formula	symmetry	case	theory	remark	result
amorphous In-Ga oxide (In:Ga = 1:1)	-	O atom (bonded to 2 In and 2 Ga at 1.84 to 2.57 Å), defect-free, quenched sample 8	HSE06 on r2SCAN geometries	such values missed their lab check; a learned potential made the glass	nuclear quadrupole coupling constant C_Q of ¹⁷O 3.87 MHz
cubic C	Fd$\bar{3}$m	vanadium replacing carbon at the intrinsic stacking fault on the (111) plane, net charge +1 e	HSE06 on r2SCAN geometries (VASP)	not checked against measurements; a lower structure may be missing	segregation energy at the site closest to the fault plane (negative = bound) -0.465 eV
am-Ga$_{2}$O$_{3}$	-	Ga atom (bonded to 4 O; to 5 O without the defect; 2.28 Å from the defect) at an O vacancy (charge +2; the missing O was bonded to 3 Ga; nearest metals Ga at 1.4 Å, Ga at 2.0 Å, Ga at 2.3 Å, Ga at 2.7 Å and Ga at 3.3 Å)	LAK on r2SCAN geometries	such values missed their lab check; a learned potential made the glass	⁷¹Ga C_Q -24.0 MHz
gas-phase protolysis MoH2Cp2 + H2O2 → MoH(OOH)Cp2 + H2	-	-	transition-state theory with Eckart tunneling on PBE0-D3(BJ)//ωB97X-D3(BJ)	the same calculation in ωB97M-V missed its lab check on rates	base-10 logarithm of the limiting high-pressure rate constant k$_{∞}$ in cm³ molecule⁻¹ s⁻¹ at 100 °C -40.7; base-10 logarithm of the limiting high-pressure rate constant k$_{∞}$ in cm³ molecule⁻¹ s⁻¹ at 200 °C -35.0; base-10 logarithm of the limiting high-pressure rate constant k$_{∞}$ in cm³ molecule⁻¹ s⁻¹ at 300 °C -31.2; base-10 logarithm of the limiting high-pressure rate constant k$_{∞}$ in cm³ molecule⁻¹ s⁻¹ at 400 °C -28.5
SiO$_{2}$(101) (α-cristobalite, 4.9 single silanols/nm²)	-	band of the bend of OH bonded to Hf and Si (mixed with the Si-O stretch of O bonded to Hf and Si; 2 modes per cell) at the reacting site after the step O-HfCl3* + MeNH2 → O-HfCl2(NHMe)* + HCl (earlier: HfCl4 binds at O-H and loses Cl as HCl), 1.6 nm² supercell	r2SCAN+rVV10	not checked against measurements; the product may have lower forms	IR band intensity per simulation cell (electric field along the surface normal) 390 km/mol
cubic Rh	Fm$\bar{3}$m	random distribution of Mg on the Rh sublattice, 5.8 defects per 100 lattice sites	LDA on PBEsol geometries	-	electronic density of states at the Fermi energy, N(E$_{F}$) 1.2 states/(eV atom)
GaAs(110) fully covered by OH on the top Ga sites and H on the top As sites, one per site	-	reaction O-H* + InMe3 → O-InMe2* + CH4 (first ligand exchange), surface cell area 1.35 nm²	transition-state theory on ωB97M-V//r2SCAN+rVV10	r2SCAN+rVV10 missed its lab check on barriers	log10 of the reaction rate per free site in s⁻¹ from the gas at 1 Torr and 100 °C 1.8; log10 of the reaction rate per free site in s⁻¹ from the gas at 1 Torr and 200 °C 1.1; log10 of the reaction rate per free site in s⁻¹ from the gas at 1 Torr and 300 °C 0.7; log10 of the reaction rate per free site in s⁻¹ from the gas at 1 Torr and 400 °C 0.4; lg(k/s⁻¹), adsorbed state → TS, at 100 °C 2.3; lg(k/s⁻¹), adsorbed state → TS, at 200 °C 4.6
a-InGaZnO$_{4}$ (6.9 OH/nm²)	-	band of the C-C stretch of CH3 bonded to C (mixed with the rock of CH3 bonded to C; the higher in wavenumber of 2 such; one mode per cell) at the reacting site after the step O-AlMe(OiPr)* + H2O → O-Al(OH)(OiPr)* + CH4 (earlier: AlMe2(OiPr) monomer binds at O-H and loses Me as CH4), 1.2 nm² supercell	rev-vdW-DF2	not checked against measurements; one small patch, and a learned potential made the glass; the product may have lower forms	IR band intensity per simulation cell (electric field along the surface normal) 1.2 km/mol
ligand-exchange pathway from RuCl₄ + Al(C₂H₅)₃ to Ru(C₂H₅)Cl₃ + Al(C₂H₅)₂Cl in the gas phase	-	-	ωB97M-V//ωB97X-D3(BJ) (ωB97X-V for some structures)	not checked against measurements; a ground state's spin is unsure; part of the path wasn't followed, so the barrier may be higher	enthalpy of the singlet transition state relative to the separated reactants at 298 K -36.1 kJ mol⁻¹
amorphous In-Zn mixed oxide with a molar In-to-Zn ratio of 5:1	-	In atom (neighbours O at 2.03, 2.06, 2.12, 2.23 and 2.40 Å; nearest metal In at 3.27 Å; 2.74 Å from the defect) at interstitial H (charge +1; as a hydroxyl; nearest metals In at 2.5 Å, In at 2.6 Å, In at 2.7 Å, In at 2.8 Å and In at 3.2 Å)	r²SCAN	such values missed their lab check, which had only other elements; a learned potential made the glass	¹¹⁵In NQCC (C_Q) -325 MHz; EFG asymmetry parameter η 0.47
amorphous phase of In-Ga-Zn-O with 10:1:1 cation stoichiometry	-	O atom (bonded to 4 In; 3.82 Å from the defect) at an O vacancy (charge 0; the missing O was bonded to 4 In; nearest metals In at 1.8 Å, In at 2.0 Å, In at 2.4 Å, In at 2.7 Å and In at 3.9 Å)	r²SCAN	not checked against measurements; a learned potential made the glass; with the core hole its sign may differ	initial-state O 1s core-level binding energy shift relative to the O average in the defect-free film 0.13 eV; initial-state O 1s core-level shift (CLS) from the same atom's binding energy in the pristine structure -0.21 eV
amorphous SiBCN with 8% H (modelled as Si28B24N54C8H10)	-	reaction B-N + CH3OH → B-OCH3 + H-N of one molecule with one B-N bond, at one 1.45 Å bond picked for a low transition state, with the attacked B bonded to 3 N, and the leaving N to 1 H and 2 B at angles of 104° and 118° to the bond	rev-vdW-DF2 on r2SCAN+rVV10 geometries	barely checked against measurements; the glass is a bond-switching model; this glass's gap and easiest reactions may be those of defects; probably about 0.2 eV too low, to judge by coupled cluster on molecules; the attacked bond doesn't fully break	barrier height ΔE‡ relative to the infinitely separated molecule and glass -0.75 eV
c-BN	-	Si–vacancy defect pair (SiB–VB), charge +1, spin 3/2, about Cs symmetry, nucleus: Si with 4 N at 1.65 to 1.71 Å, part of the defect, 4.03 Å from the atom with the most spin	r2SCAN on HSE06 geometries	the isotropic part lacks core polarization	²⁹Si isotropic hf coupling (A$_{xx}$ + A$_{yy}$ + A$_{zz}$)/3 3.89 MHz; ²⁹Si anisotropic HFCC A$_{aniso}$ (A∥ = A$_{iso}$ + 2A_aniso) -0.34 MHz
Cl/Al(110) at a coverage of 1.1 atoms/nm²	-	recoil ejection of Cl from the surface, one trajectory with 4.867 eV imparted along the outward normal to the topmost atom, Cl, held to the surface by 1 Cl-Al bond, 0.90 nm² surface cell at 0 K	r2SCAN molecular dynamics	the fragment may still share charge with the slab where its flight was stopped	instantaneous restoring force experienced by Cl at time 10.24 fs 2.09 eV/Å; instantaneous restoring force experienced by Cl at time 22.39 fs 1.82 eV/Å; instantaneous restoring force experienced by Cl at time 36.6 fs 1.39 eV/Å; instantaneous restoring force experienced by Cl at time 50.4 fs 1.01 eV/Å; instantaneous restoring force experienced by Cl at time 69.62 fs 0.73 eV/Å; instantaneous restoring force experienced by Cl at time 91.81 fs 0.36 eV/Å
breaking of the Sc-O bond in a cluster model of Sc$_{2}$O$_{3}$, Sc(OH)$_{2}$(H$_{2}$O)-OSc(OH)$_{2}$(H$_{2}$O), on reaction with H$_{3}$PO$_{4}$ in the aqueous phase	-	1 M etchant, 3 extra explicit solvent waters, competing path to the lowest found, bond from metal to incoming group forms first	ωB97M-V/SMD//B3LYP-D4	this method missed its lab check; a structure keeps a stray imaginary mode; the metal has fewer neighbors than in many solids, so may react far more easily than its film; the metal may hold too few waters; ωB97M-V's barriers on metals are below measured ones; forms with a further bridge, which can be much lower, were left out	effective activation Gibbs energy at 25 °C (maximum rise above the lowest preceding minimum, reactants included) 48.9 kJ mol⁻¹
Rh(CH$_{2}$CHCH$_{2}$)(CO)$_{2}$(ad) → Rh(CH$_{2}$CHCH)(CO)$_{2}$(ad) + H(ad) on Al/Rh-terminated RhAl(110) precovered with CH$_{3}$CH(CH$_{2}$)CH$_{3}$ at 2.0 × 10¹⁴ cm⁻²	-	1.01 nm² surface supercell	harmonic transition-state theory on rev-vdW-DF2	this method missed its lab check on clean surfaces' barriers; the layer rearranges into a higher form than its reference, and a lower one may exist; the barrier may be too high, as the path starts above the reactants' lowest state; may be too fast, as any rise to the separated fragments isn't counted	log10 k$_{f}$(200 °C) in s⁻¹ 4.8; log10 k$_{f}$(300 °C) in s⁻¹ 6.4; log10 k$_{f}$(400 °C) in s⁻¹ 7.5
3C-SiC	-	F replacing C (FC), M$_{tot}$ = 0 μ_B at q = +3, M$_{tot}$ = 1 μ_B at q = +2	DD-r2SCAN	such values missed their lab check	vertical transition energy for radiative electron capture, initial charge state +3 1.13 eV; vertical photoionisation energy for electron release from charge state +2 1.53 eV; vertical PL energy, valence band hole captured by the defect at q = +2 1.08 eV; vertical optical ionization energy, hole to the valence band, initial charge state +3 1.47 eV
amorphous La2O3	-	reaction La-O + CH3OH → La-OCH3 + H-O of one molecule with one La-O bond, at one 2.48 Å bond picked as typical, with the attacked La bonded to 7 O, and the leaving O to 4 La at angles of 93°, 98° and 103° to the bond	r2SCAN+rVV10	a learned potential made the glass; other bonds change too; the molecule falls apart with no barrier; the attacked bond doesn't fully break	ZPE correction to ΔE$_{rxn}$ (relative to the separated gas molecule and glass) 0.11 eV
gaseous Hf(NMe2)2(OH)2	-	name: bis(dimethylamido)dihydroxohafnium	binary-encounter-Bethe (BEB) theory on G0W0 levels//ωB97X-D3(BJ)	not checked against measurements	electron-impact TICS at 8 eV 0.0189 Å²; electron-impact TICS at 10 eV 0.683 Å²; electron-impact TICS at 12 eV 1.64 Å²; electron-impact TICS at 15 eV 4.34 Å²; electron-impact TICS at 20 eV 10.1 Å²; electron-impact TICS at 30 eV 18.3 Å²
SiHCl3 adsorbed on Si-terminated tetragonal MoSi2(112) precovered with 3.6 (Cp) per nm²	-	1.65 nm² surface supercell	r2SCAN+rVV10//rev-vdW-DF2	the same calculation in rev-vdW-DF2 missed its lab check on clean surfaces; the search may have missed a lower arrangement of the layer; the clean surface's cell may differ in width	adsorption energy penalty vs. the clean surface (positive = weaker binding) 0.04 eV
H_i near the nitrided SiO$_{2}$/4H-SiC(11$\bar{2}$0) interface	-	within amorphous SiO$_{2}$, 4.9 Å off interface 2, attached to 1 O in charge state q = +1, to 1 Si in charge state q = -1	TASK	one site in one model; a metastable level in HSE06; the same calculation in HSE06 missed its lab check	ε(+1/0) − E$_{VBM}$, 4H-SiC 2.15 eV
amorphous Ga-Zn mixed oxide with a molar Ga-to-Zn ratio of 2:1	-	Ga atom (bonded to 4 O at 1.85 to 1.93 Å), defect-free, melt-quenched sample 4	r²SCAN	such values missed their lab check; a learned potential made the glass	⁷¹Ga C_Q 13.5 MHz; EFG asymmetry parameter η 0.64
bixbyite In2O3	Ia-3	Zn on In's site next to Zn on In's site, in its lowest form at each charge	r²SCAN	the pair may not be bound; not checked against measurements	defect relaxation volume in charge state -2 at E$_{F}$ = E$_{VBM}$ -6.5 Å3; defect relaxation volume in charge state -2 at E$_{F}$ = E$_{CBM}$ -17.3 Å3; (dE_f/dε_∥)_min over orientations, (001) biaxial strain, tension positive, q = -2, E$_{F}$ = E$_{VBM}$ 65 meV/%; max. slope of formation energy vs. (001) biaxial tensile strain across orientational variants of the defect, q = -2, E$_{F}$ = VBM 71 meV/%; dE_f/dε for uniaxial stress ∥ [110] (ε > 0 in tension, q = -2, E$_{F}$ = E$_{VBM}$, min. over orientations) 12 meV/%; maximum strain derivative of the defect formation energy over orientations, uniaxial tension along [110], charge state -2, Fermi level at the VBM 32 meV/%
cubic Mg$_{3}$CdTe$_{4}$	P$\bar{4}$3m	Sc replacing Mg (ScMg), ordered phase of the alloy	HSE06	-	closest scandium–tellurium distance, charge state +1 2.80 Å; off-center displacement of Sc (charge state +1) 0.01 Å
uncoated rutile-phase TiO$_{2}$(110)	-	ordered monolayer of the amine C10H6F17N (R-NH2 → RNH2*, R = 1H,1H,2H,2H-perfluorodecyl), 3.49 molecules/nm², 2 per cell	rev-vdW-DF2	this kind of calculation missed its lab check; sensitive to the slab's thickness; such changes were mostly too negative	Φ$_{coated}$ − Φ$_{uncoated}$ (step in E$_{vac}$ at zero band bending) -0.75 eV
In-doped diamond (Fd-3m) with [In] = 5.5×10²¹ cm⁻³ (3.12 at.% on C sites)	-	periodic dopants in charge state q = 0, undoped lattice parameters from r2SCAN, w/o SOC	TASK on r2SCAN geometries	not checked against measurements; its carriers are neither clearly free nor bound; the valence band edge is ill-defined	energy shift upon doping of the lowest component of the split valence band maximum -1.359 eV; spectral weight (SW) of the lowest of the levels split from the top of the valence band 45 %; doping-induced shift of the second-lowest VBM-derived level 1.484 eV; spectral weight of the second-lowest sublevel of the split valence band edge 44 %
2×1-reconstructed Si(100) slab with both atoms of every dimer singly F-terminated	-	I atom (bonded to Si of the surface) of reacted SiH2I2 (split into FH2ISi (with F from the slab, with no bond to the surface) and I (on Si)), θ = 0.85 nm⁻²	PBEsol ΔSCF on r2SCAN+rVV10 geometries	its lab check passed, but had no case like this; other products may be lower	binding energy E$_{b}$ of the iodine 3d5/2 level with respect to the vacuum level of the surface without adsorbates (calibrated to one measured line) 625.70 eV
Ir	Fm-3m	randomly placed Mg atoms on Ir sites, 2.9 per 100 lattice sites	r2SCAN on PBEsol geometries	-	electronic density of states at the Fermi energy, N(E$_{F}$) 0.84 states/(eV atom)
amorphous Si$_{2}$N$_{2}$O terminated with 1.7 NH$_{2}$, 3.4 OH and 3.4 NH groups per nm²	-	etch step (*N)(*O)2SiF + HF(g) + NH3(g) → (*N)(*O)SiF2 + *OH + NH3(g) (HF breaking the Si-O back bond, with NH3 as the proton's relay), initial Si coordination: F 1.59, O 1.62, O 1.62, N 1.70 Å, 1.62 Å bond broken, cell area 1.18 nm²	r2SCAN+rVV10	one patch of a glass that a learned potential made; one site of one small amorphous model; the saddle covers only a later part of the step; the surface is metastable, as it has a lower form	Si-F distance at the transition state (a bond that the reaction forms) 1.60 Å; N-H distance at the transition state (a bond that the reaction forms) 1.01 Å; O-H distance at the transition state (a bond that the reaction forms) 1.02 Å; scissile F–H bond length in the transition structure 2.28 Å; scissile N–H bond length in the transition structure 1.71 Å; scissile Si–O bond length in the transition structure 2.05 Å
hydroxylated α-Al2O3(0001), with 15.3 bridging OH per nm²	-	band of the O-H stretch of OH bonded to two Al (mixed with the O-H stretch of weakly hydrogen-bonded OH bonded to two Al; one mode per cell) at the reacting site before the step O-H* + (O)2MoF4* → (O)3MoF3* + HF (earlier: MoF6 binds at O-H and loses F as HF, then the grafted group loses F as HF to another O-H), 1.4 nm² cell	r2SCAN+rVV10	not checked against measurements	IR band intensity per simulation cell (electric field along the surface normal) 2.3 km/mol
(111) surface of CoSi$_{2}$, terminated by a Si-Co-Si trilayer and initially bare, after adsorbing 12.8 Cl per square nanometre	-	surface unit cell of 1.10 nm²	r2SCAN+rVV10	a rebuilt layer, which a real surface needn't reach	Q$_{Bader}$ (mean, before modification) of surface Co that ends up bonded to 1 added Cl -1.02 e; Q$_{Bader}$ (mean, after modification) of surface Co bonded to 1 added Cl -0.50 e; initial mean bond distance to back-bonded Si neighbors, intact bonds, for surface Co that takes up 1 added Cl 2.290 Å; ⟨d(Co–Si)⟩ of the intact back bonds after modification for surface Co bonded to 1 of the added Cl atoms 2.331 Å
wurtzite ZnO	P63mc	Ag on Zn's site next to Al on Zn's site, charge +1, C1 symmetry, local vibrational mode: the 8th highest of 8, in a phonon gap	r²SCAN	its lab check passed, but had no case like this	Δω$_{harm}$ (¹⁶O → ¹⁸O at an O site 1.75 Å from the defect Al) -5.7 cm-1